Calculated properties

We ran SevenNet-l3i5 (machine-learned potential) on orthorhombic Cu₂PtTa (space group Pmmn) (remark: without LO-TO splitting) and found that its highest zone-center phonon is 202 cm-1.
When monoclinic PtZrSi₃ (space group P2/m) is calculated with GGA-PBEsol (remark: without LO-TO splitting), the highest zone-center phonon is 492 cm-1.
When rhombohedral AlRh₃Ce₂ (space group R-3m) is calculated with MACE-MPA-0 (machine-learned potential) (remark: without LO-TO splitting), the highest zone-center phonon is 311 cm-1.
When hexagonal NiTi₆S₂ (space group P-62m) is calculated with PET-OMat-S (machine-learned potential) (remark: without LO-TO splitting), the highest zone-center phonon is 332 cm-1.
When tetragonal Au₃Ba₂YO₆ (space group P4/mmm) is calculated with MACE-MPA-0 (machine-learned potential) (remark: without LO-TO splitting), the highest zone-center phonon is 574 cm-1.
When trigonal BiRu₂O₆ (space group P-31m) is calculated with GGA-PBEsol (remark: without LO-TO splitting), the highest zone-center phonon is 591 cm-1.
We ran MACE-MPA-0+D3(BJ) (machine-learned potential) on C3H20Cl2N2O5Pt (space group P-1) (at 1.5 GPa) (remark: without LO-TO splitting) and found that its highest zone-center phonon is 3683 cm-1.
When triclinic BiPb₂SbTe₅ (space group P1) is calculated with PET-MAD-S 1.6 (machine-learned potential) (remark: without LO-TO splitting), the highest zone-center phonon is 142 cm-1.
When hexagonal Ni₇W (space group P-6m2) is calculated with r²SCAN (remark: without LO-TO splitting), the highest zone-center phonon is 299 cm-1.
When rhombohedral In₂AgCu₂Co₃ (space group R3m) is calculated with PET-OMat-S (machine-learned potential) (remark: without LO-TO splitting), the highest zone-center phonon is 218 cm-1.
We ran SevenNet-0+D3(BJ) (machine-learned potential) on monoclinic AlScY₂O₆ (space group C2/m) (remark: without LO-TO splitting) and found that its highest zone-center phonon is 714 cm-1.
When orthorhombic SnMgAg₂S₄ (space group Ama2) is calculated with SevenNet-l3i5 (machine-learned potential) (remark: without LO-TO splitting), the highest zone-center phonon is 336 cm-1.
We ran PET-OMat-S (machine-learned potential) on monoclinic In₂Ca₃As₄ (space group C2/m) (remark: without LO-TO splitting) and found that its highest zone-center phonon is 215 cm-1.
We ran GGA-PBEsol on tetragonal PtTi₈ (space group I4/mmm) (remark: without LO-TO splitting) and found that its highest zone-center phonon is 274 cm-1.
When tetragonal NiPdFe (space group I4mm) is calculated with GGA-PBEsol (remark: without LO-TO splitting), the highest zone-center phonon is 280 cm-1.
When COTe (space group R3m) (at 0.5 GPa) is calculated with optB88-vdW (remark: without LO-TO splitting), the highest zone-center phonon is 1865 cm-1.